{"compound": "rocksalt aluminum arsenide", "system": "silicon-for-arsenic substitution, substitution level 1/27", "method": "r²SCAN", "unit-cell parameter a [Å]": 5.258, "average distance from the dopant site to its 6 nearest neighbors [Å]": 2.631, "volume change per atom [%]": 0.027}